Simulation summary

1. pristine Ru(0001) against a methylated amorphous SiO2 model of SiOCH bearing 2.8 Si-CH3 and 1.4 OH groups per nm², initial uptake of bis(2,4-dimethylpentadienyl)ruthenium after the inhibitor aniline (100 Pa; a full layer wherever it stays), precursor at 10 Pa: transition-state theory on r²SCAN+rVV10 (no better than guessing on published processes) (remark: this method missed its lab check on sticking probabilities; first steps on ideal surfaces, not a film's selectivity; one patch of a glass that a learned potential made; the slab may have a lower form; this approach missed its lab check on selectivity; uptake on Ru(0001) may be too high; uptake on SiOCH is rough) log10 of the uptake rate on Ru(0001) over that on SiOCH (150 °C) 7.3, log10 of the uptake rate on Ru(0001) over that on SiOCH (250 °C) 5.4, log10 of the uptake rate on Ru(0001) over that on SiOCH (350 °C) 4.2